Calculated properties

Within rev-vdW-DF2, the band of the Hf-N stretch of N bonded to two C and Hf (mixed with the rock of CH3 bonded to C; 2 modes per cell) at the reacting site after the step Si-H* + Hf(NEtMe)4 → Si-Hf(NEtMe)3* + HNEtMe on Si(111) with a full monolayer of H in on-top sites (1.2 nm² cell) (remark: the product may have lower forms) is found to have a mean bond distance of the stretching bonds of 2.021 angstrom.

Within HSE06, the point defect Zn<sub>Hf</sub> in HfZrO<sub>4</sub> in Pc, No. 7 (polar orthorhombic phase, Hf and Zr in alternate (001) planes, charge -1, spin 1/2, about C1 symmetry, nucleus: Zn with 6 O at 2.09 to 2.26 Å, part of the defect, 2.09 Å from the atom with the most spin) (remark: this charge is never the stable one; the isotropic part lacks core polarization) is found to have an a<sub>iso</sub>(⁶⁷Zn) of -14.5 MHz and an axial component (A∥ − A<sub>iso</sub>)/2 of the ⁶⁷Zn hyperfine tensor of 0.58 MHz.

Vacancy-mediated migration of Cd in MoSi<sub>2</sub> in I4/mmm, No. 139 (on Si's site, paired with a vacancy of Si) was studied in r2SCAN, where its Bader charge on Cd in the most stable configuration equals 0.12 e, its m_Cd, lowest-energy state equals 0 μ_B, its defect relaxation volume in the ground state equals 6.3 Å³, its shortest Cd–Si interatomic distance in the most stable configuration equals 2.58 angstrom and its shortest Cd–Mo interatomic distance in the most stable configuration equals 2.67 angstrom.

Within PBEsol, Re grain-boundary diffusion in fcc Rh along the Σ5 (210)[001] symmetric tilt boundary (remark: the same calculation in r2SCAN missed its lab check) is found to have an activation enthalpy of diffusion in the [001] direction, including any defect formation enthalpy of 2.38 eV and an activation enthalpy of diffusion in the [1-20] direction, including any defect formation enthalpy of 2.73 eV.

thermal ALD of CoSi on Co/Si-terminated CoSi(100) from CoCp2, then Si2H6 (doses: 10 Pa for 2 s then 100 Pa for 10 s, with 5 s purges) was studied in a mean-field microkinetic model on optB88-vdW//rev-vdW-DF2 (worse than guessing on published processes) (remark: this model missed its lab check; growth from the precursor alone may be false; the model has no sink for the precursor's carbon, so any that stays limits growth; self-limited growth, off the film's composition, with solid SiC favoured), where its net growth per cycle (GPC) of Co at 400 °C equals 0.40 atoms/nm² and its net growth per cycle (GPC) of Si at 400 °C equals 0.81 atoms/nm².

H_i near the SiO<sub>2</sub>/4H-SiC interface, polar (0001) and (000-1) faces (3.1 Å into the amorphous SiO2 from interface 2, the C face, (000-1), of 4H-SiC against SiO2, bonded to 1 O at charge +1, bonded to 1 O at charge -1) was studied in r2SCAN (remark: one site in one model; its rebonding leaves an atom further out short of a bond; the H stays a proton, with its electrons on the stack's own atoms; the same calculation in HSE06 missed its lab check), where its thermodynamic transition level ε(0/-1) relative to the 4H-SiC valence band maximum equals 1.57 eV.

Within r2SCAN+rVV10, a bilayer of PtSSe (S-Pt-Se from the bottom) on GaS with its upper layer shifted 1/6 of the cell's long diagonal from AbbA AcB stacking (sites lettered from the bottom, anions in capitals, strained to a common lattice, AbbA BaC is at 1/3) (remark: not checked against measurements) is found to have a stacking energy relative to AbbA BaC of 47.41 meV per unit cell, a perpendicular distance between facing atomic planes of neighbouring layers of 3.465 angstrom and an electrostatic potential step Δφ across the slab (vacuum above minus below) of 638.2 mV.

the gas-phase ligand exchange IrCl3 + AlI3 → IrCl2I + AlClI2 was studied in collision theory for hard spheres 5 Å across (remark: not checked against measurements; no saddle was found, and the real rate may be far lower; the pair may be trapped as a complex), where its log10 k<sub>∞</sub> at 100 °C (upper limit, k<sub>∞</sub> in cm³ molecule⁻¹ s⁻¹) equals -9.8, its log10 k<sub>∞</sub> at 200 °C (upper limit, k<sub>∞</sub> in cm³ molecule⁻¹ s⁻¹) equals -9.7, its log10 k<sub>∞</sub> at 300 °C (upper limit, k<sub>∞</sub> in cm³ molecule⁻¹ s⁻¹) equals -9.7 and its log10 k<sub>∞</sub> at 400 °C (upper limit, k<sub>∞</sub> in cm³ molecule⁻¹ s⁻¹) equals -9.6.

The band of the bend of OH bonded to Hf and Si (one mode per cell) at the reacting site after the step Ge-O-H* + HfCl4 → Ge-O-HfCl3* + HCl (earlier: GeCl4 binds at O-H and loses Cl as HCl, then H2O replaces the grafted group's Cl with OH, releasing HCl (three times)) on α-cristobalite SiO2(101) with 4.9 single silanols per nm² (1.6 nm² cell) was studied in r2SCAN+rVV10 (remark: not checked against measurements; the product may have lower forms), where its infrared intensity per cell for polarization perpendicular to the surface equals 110 km/mol.

Within rev-vdW-DF2, the elementary step CH<sub>2</sub>N* → CH<sub>2</sub>* + N* on the Al/Cu-terminated η2-CuAl(001) surface, with cell axes ordered b < c < a (remark: this method missed its lab check; a structure isn't fully relaxed) is found to have an activation barrier relative to the adsorbed reactant of 1.91 eV.

a single Ni interstitial in densified amorphous SiO<sub>2</sub> (charge +2, Fermi level at mid-gap, mean over cells' lowest sites) was studied in r2SCAN+rVV10 on r2SCAN geometries (remark: not checked against measurements; the glass is a bond-switching model), where its solution energy referenced to bulk Ni equals 3.46 eV and its solution energy relative to a free Ni atom equals -1.38 eV.

the transition state of the gas-phase oxidative addition IrH(CO)3 + SiH2Cl2 → IrH(SiH2Cl)Cl(CO)3 (singlet path) was studied in ωB97X-D3(BJ), where its modulus of the imaginary frequency ω‡ equals 165 1/cm and its sum of Hirshfeld atomic charges Σq over the fragment from reactant 1 equals 0.08 e.

Within ωB97M-V/SMD//B3LYP-D4 with no outer waters, the reaction [MoO<sub>3</sub>(C<sub>3</sub>H<sub>2</sub>O<sub>4</sub>)(H<sub>2</sub>O)]²⁻ + C<sub>3</sub>H<sub>4</sub>O<sub>4</sub> ⇌ [MoO<sub>2</sub>(C<sub>3</sub>H<sub>2</sub>O<sub>4</sub>)(C<sub>3</sub>H<sub>3</sub>O<sub>4</sub>)(OH)]²⁻ + H<sub>2</sub>O in aqueous solution (ligand, in any protonation state: malonate) (remark: not checked against measurements, and ωB97M-V/SMD's mean absolute error on binding constants is 9.3 log units) is found to have a base-10 logarithm of the equilibrium constant at 25 °C of 5.1 and a ΔG°_rxn(25 °C) of -28.9 kJ/mol.

A C atom (in C9H21O3Ti; bonded to 3 H and C; one of 6 alike) of the adsorbed product of the step Ti(OiPr)4 → Ti(OiPr)3* + OiPr* on bare monoclinic-phase HfO<sub>2</sub> (-111) substrate (coverage 0.76 per nm²) was studied in r2SCAN ΔSCF on r2SCAN+rVV10 geometries (remark: not checked against measurements; the product may have lower forms), where its core-level C 1s binding-energy shift (relative to C bonded to 3 H and C in gaseous Ti(OiPr)4) equals 0.01 eV, its initial-state part of the C 1s shift (relative to C bonded to 3 H and C in gaseous Ti(OiPr)4) equals 0.97 eV and its final-state (screening) part of the C 1s shift (relative to C bonded to 3 H and C in gaseous Ti(OiPr)4) equals -0.96 eV.

Within RPBE//rev-vdW-DF2, H loss from adsorbed SiH<sub>3</sub>Cl to give SiH<sub>2</sub>Cl* and H* on the Ni/Si termination of NiSi(111) after preadsorption of 2.6 PF<sub>3</sub>/nm² (1.16 nm² cell) (remark: an adsorbed state may be short-lived; the reactant is unbound in this method, so this means little) is found to have an activation barrier relative to the adsorbed reactant of 0.64 eV.

the reaction CF3C(O)O* → CF2C(O)O* + F* on Ir(111) precovered with 7.8 F per nm² (1.03 nm² cell) was studied in optB88-vdW//rev-vdW-DF2 (remark: the same calculation in rev-vdW-DF2 missed its lab check on clean surfaces' barriers), where its activation barrier relative to the adsorbed reactant equals 1.29 eV, its reverse barrier height, E<sub>b</sub>,rev, from products at infinite separation on the surface equals 0.33 eV and its change in apparent activation energy relative to the clean surface, both measured from the gas phase equals -0.33 eV.